Calculated properties

adsorbate-free Ag(111), reaction MoO2Cl2 → MoO2Cl* + Cl* (dissociative adsorption), A = 1.15 nm² per surface cell by rev-vdW-DF2//r2SCAN+rVV10 (remark: not checked against measurements) → ΔE_ads before reaction (negative if bound) -0.49 eV, energy of reaction, from isolated reactants to product -0.48 eV
cubic Y2O3, H–N defect pair (H_i–N_O), charge 0, atom: O with 4 Y at 2.23 to 2.37 Å, 2.9 Å from the defect by HSE06 ΔSCF on r2SCAN geometries (remark: such values missed their lab check) → O 1s XPS chemical shift relative to the defect-free host -0.09 eV
low-cristobalite SiO2(101) (single-silanol coverage: 4.9 nm⁻²), band of the rock of CH3 bonded to N (mixed with the bend of CH bonded to two C and Hf; the 3rd highest in wavenumber of 3 such; 4 modes per cell) at the reacting site after the step O-H* + HfCp(NMe2)3 → O-Hf(C5H5)(NMe2)2* + HNMe2, in-plane cell area of 1.6 nm² by r2SCAN+rVV10 (remark: such values missed their lab check in r2SCAN+rVV10; the product may have lower forms) → ω_harm (lowest mode of the band) 1071 1/cm, highest harmonic normal-mode frequency within the band 1105 1/cm
AuAl2 in Fm-3m, no. 225, Al antisite on the Au site by r2SCAN meta-GGA → point-defect relaxation volume from a 192-site supercell calculation 2.7 Å3, minimum interatomic distance between the defect atom and Al 2.66 Å